With r²SCAN+rVV10, we obtain for glassy Ge₁₆Sb₁₃Se₇₁ (remark: a learned potential made the glass) a mean Born charge of Ge of 2.49 e, a mean Born charge of Sb of 2.77 e and a mean Born charge of Se of -1.06 e.
With r²SCAN+rVV10, we obtain for amorphous Hf65Al27Si8 oxide (remark: a learned potential made the glass) a mean Born charge of Al of 3.02 e, a mean Born charge of Hf of 4.84 e, a mean Born charge of O of -2.27 e and a mean Born charge of Si of 3.45 e.
With r²SCAN+rVV10, we obtain for amorphous Zn46Sn23In17W14 oxide (remark: a learned potential made the glass) a ρ of 6.44 g/cc.
Calculations on glassy In₁₃Si₂₀Te₆₇ with r²SCAN+rVV10 (remark: a learned potential made the glass; this method failed its lab check; its conductivities tend to be low) yield a harmonic Allen-Feldman heat conductivity at room temperature of 0.113 W m⁻¹ K⁻¹ and a D_th at room temperature of 0.103 mm²/s.